single Ag atom adsorbed on a free-standing 1H-MoS2 monolayer containing one substitutional Nb at one Mo site | r2SCAN+rVV10 (remark: not checked against measurements) | ΔE‡ for passage through the sheet, relative to the landing site: 7.10 eV
Ta cluster with 3 atoms on a free-standing MoS2 single layer containing V_S at one in 16 top S sites, lowest-energy geometry found, no chemical reaction with the support | PBEsol (remark: the same calculation in r2SCAN+rVV10 missed its lab check; each separated part has a vacancy of its own; rests on an intact structure that is metastable against reacting with the surface; the flat form isn't level) | island binding energy per atom with respect to well-separated adatoms (> 0 if bound): -0.30 eV
bare Mo(110), O atom (in MoO2; bonded to Mo, and to 2 Mo of the surface) of the adsorbed product of the step MoO2Cl* → MoO2* + Cl* (earlier: MoO2Cl2 dissociates at its bond to Cl), coverage 0.89 per nm² | r2SCAN+rVV10 (remark: the product may have lower forms) | d_O-Mo: 1.93 Å | min. O-Mo bond length (to surface): 2.06 Å | maximum bond length r_max(O–Mo_surf): 2.22 Å | z coordinate relative to the highest non-hydrogen atom of the slab without adsorbate: 1.7 Å
reaction Ti(N(CH3)2)Cl2* → TiCl2* + N(CH3)2* on Si/Ti-terminated C54-TiSi2(131) (axes a < b < c) | optB88-vdW//rev-vdW-DF2 (remark: this method puts whole depositions too far uphill) | ΔE_rxn (species adsorbed separately): 0.21 eV
amorphous silicon oxycarbide with 9% C and no H (modelled as Si42C10O64), one Xe atom, at one cell's bottleneck, in a ring of 6 Si, 1 C and 5 O atoms, centred 1.78 Å from the nearest atom of the undisturbed glass, closest contact Xe to O 2.57 Å | rev-vdW-DF2 on r2SCAN+rVV10 geometries (remark: not checked against measurements; the glass is a bond-switching model) | ETS − E_gas for permeation (TS: highest point of the easiest path through the glass, gas: free-gas reference state): 5.63 eV | percolation barrier for diffusion through the glass, measured from the deepest site: 6.03 eV
Ni3Si (space group Pm-3m), slip by 1/2[110] on (001), between atomic planes 1.73 Å apart | r2SCAN | magnitude of the slip vector: 2.450 Å
Cu(acac)2 adsorbed on Al-terminated θ-CuAl2(001) precovered with 2.7 CH3CH(CH2)CH3 per nm², 1.83 nm² cell, acac: acetylacetonate | optB88-vdW//rev-vdW-DF2 (remark: the same calculation in rev-vdW-DF2 missed its lab check on clean surfaces; the surface itself rearranges; it may split as it lands; a bond is so stretched that an adsorbate may be little more than its pieces; the search may have missed a lower arrangement of the layer) | adsorption energy penalty vs. the clean surface (positive = weaker binding): 0.28 eV
Mg/Ta co-substituted wurtzite AlN with cation-site fractions of 25% Mg and 12.5% Ta, σ = 0, single SQS configuration, Al30Mg12Ta6N48 | r2SCAN+rVV10 | vL along c at constant D: 7.94 km/s
ordered Hf0.5Zr0.5O2 (space group Pc), Hf-site Cr (Cr_Hf), ordered alloy, ground-state structure in each charge state | DD-r2SCAN (remark: the supercell may bias an open shell's anisotropy; not checked against measurements) | algebraically smallest eigenvalue of Pij, the elastic dipole tensor, in the -2 charge state with EF at the valence-band edge (positive if the crystal expands): 0.1 eV | elastic dipole P_mid (intermediate eigenvalue, positive for outward expansion of the crystal), charge -2, EF = VBM: 4.1 eV | largest elastic dipole eigenvalue at charge -2, Fermi energy at the valence-band maximum (positive if the lattice expands): 9.9 eV
am-InGaZnO4, O atom (bonded to 2 In, 1 Ga and 1 Zn; 3.01 Å from the defect) at interstitial H (charge -1; as H on metal; nearest metals In at 1.7 Å, Ga at 2.4 Å, In at 2.6 Å, In at 3.1 Å and In at 3.2 Å) | HSE06 on r2SCAN geometries (remark: such values missed their lab check; a learned potential made the glass; usually not the lowest form at this charge) | NQCC C_Q for ¹⁷O: 2.47 MHz
gaseous AlMe2(OSiMe3), name: dimethyl(trimethylsiloxo)aluminium | ωB97M-V without VV10//ωB97X-D3(BJ) | molecular dipole moment: 0.55 D
protolysis reaction WCl5(g) + (CH3)3CNH2(g) → W((CH3)3CNH)Cl4(g) + HCl(g) | ωB97X-D3(BJ) | W-N distance (new bond, first product): 1.88 Å | Mayer bond order between the newly bonded W and N atoms in the first product: 1.44 | W Hirshfeld charge (first product): 0.55 e | newly formed H–Cl bond distance in product 2: 1.28 Å | Mayer bond order between the newly bonded H and Cl atoms in the second product: 0.99
reaction W(CH3C(CH2)(CH3)N)* → W* + CH3C(CH2)(CH3)N* on Si-terminated tetragonal WSi2(112) | harmonic transition-state theory on r2SCAN+rVV10//rev-vdW-DF2 (remark: the same calculation in rev-vdW-DF2 missed its lab check on barriers; the saddle has no imaginary mode on a rigid slab; the barrier may be too low, as DFT didn't follow the whole path; a much lower path may exist; an earlier saddle may be higher) | log10 of the forward rate constant in s⁻¹ at 200 °C: -4.6 | log10 of the forward rate constant in s⁻¹ at 300 °C: -1.7 | log10 of the forward rate constant in s⁻¹ at 400 °C: 0.4 | log10 kb (s⁻¹ per site, unit coverages) at 300 °C: 3.1
In-Ga-Zn oxide (amorphous, 5:1:6 metal atomic ratio), O atom (neighbours In at 2.23 Å (which has 6 O), In at 2.36 Å (6 O), Zn at 2.38 Å (5 O), In at 2.39 Å (4 O), In at 2.40 Å (6 O); 2.5 Å from the defect) at an O vacancy (charge +1; the missing O was bonded to 2 In and 2 Zn; nearest metals In at 1.7 Å, In at 2.1 Å, Zn at 2.4 Å, Zn at 2.7 Å and Zn at 2.9 Å) | r2SCAN (remark: not checked against measurements; a learned potential made the glass; it may ionize in a larger cell; this form is never the stable one in HSE06) | ¹⁷O isotropic hfcc: -45.1 MHz | principal value of A(¹⁷O) with the smallest magnitude: -33.3 MHz | ¹⁷O hyperfine coupling Ayy (intermediate-magnitude principal value): -33.7 MHz | oxygen-17 principal hyperfine parameter A of largest magnitude: -68.4 MHz
NH2/NH-terminated a-Si3N4 (4.3 NH2 nm⁻², 4.3 NH nm⁻²), surface Si atom (bonded to 4 N, and to O of the adsorbate; 1.7 Å below the adsorbate-free surface's top heavy atom) beside intact adsorbed butanal, coverage 0.86 × 10¹⁴ cm⁻² | r2SCAN on r2SCAN+rVV10 geometries (remark: one small patch, and a learned potential made the glass; the surface is metastable, as it has a lower form; at best metastable, as a reacted form is lower) | atoms-in-molecules (AIM) charge on Si in the ground state: 3.08 e | Q_Bader of Si (final state, incl. core-hole charge): 2.93 e
H2 interstitial in amorphous In-Ga oxide with a cation ratio of In:Ga = 2:1, mean across sites adjacent to voids | HSE06 (relaxed in HSE06) + transition-state theory with r2SCAN prefactors (remark: a learned potential made the glass; not checked against measurements) | log10 of the lowest-energy-barrier H2 hop rate per second at 100 °C (charge 0): -4.2 | log10 of the lowest-energy-barrier H2 hop rate per second at 250 °C (charge 0): 0.6 | log10 of the lowest-energy-barrier H2 hop rate per second at 400 °C (charge 0): 3.2